Crystal	System	Method	Remark	Result
α-cristobalite SiO2(101) surface with 4.9 single silanols/nm²	etch step (*CH2)(*O)2SiF + HF(g) + H2O(g) → (*CH2)(*O)SiF2 + *OH + H2O(g) (HF breaking the Si-O back bond, with H2O as the proton's relay; CH2 in place of one of the site's O neighbours), 1.63 nm² supercell	HSE06-D3(BJ)//r2SCAN+rVV10	r2SCAN+rVV10 missed its lab check on barriers	activation barrier (from the adsorbed state) 1.54 eV; transition-state energy (relative to the separated reactants) 0.29 eV; reverse barrier (from the adsorbed products) 0.50 eV
Si(100)-(2×1):Cl with one Cl on each dimer atom	etch step Cl2(g) → Cl (held as an anion, near the surface but with no covalent bond to it) + Cl (on the site's own Si and its neighbour Si), with the surface's Si-Si (the named bond) parted (the first reaction of Cl2 near the Si-Si dimer bond of (*Si)2(*SiCl)SiCl), surface unit cell of 1.18 nm²	RPBE//r2SCAN+rVV10	r2SCAN+rVV10 missed its lab check on barriers; another bond may react more easily	activation barrier (from the adsorbed state) 1.17 eV; transition-state energy (relative to the separated reactants) 1.29 eV; reverse barrier 0.49 eV; overall barrier (largest rise from any state to a later one) 1.29 eV